1. trigonal Zr6RuSn2 in P-3m1, no. 164: DFT-r2SCAN formation energy -0.26 eV/atom
2. tetragonal Li2AgAsSe4 in I-4, no. 82: DFT-r2SCAN formation energy -0.59 eV/atom
3. monoclinic FeCrO2(OH)2 in P2_1/c, no. 14: DFT-r2SCAN formation energy -1.67 eV/atom
4. cubic Ni3Pt5Al8 in Pm-3m, no. 221: DFT-PBE formation energy -0.83 eV/atom